[r2SCAN+rVV10] o-Hf₀.₅Zr₀.₅O₂ (Pca2₁, polar), polar-phase (001) in-plane lattice, ε_∥ = 0%, this phase in its lowest-energy epitaxial orientation, single quasirandom Hf₁₆Zr₁₆O₆₄ supercell: average Bader charge of Hf = 2.73 e, average Bader charge of Zr = 2.69 e, average Bader charge of O = -1.36 e
[r2SCAN+rVV10] t-HfO₂ (P42/nmc), lattice-matched to the polar phase's (011) plane under -1% biaxial strain, in its own preferred orientation by energy (remark: the tetragonal cell is distorted, and is tetragonal only on average): average Bader charge of Hf = 2.73 e, average Bader charge of O = -1.37 e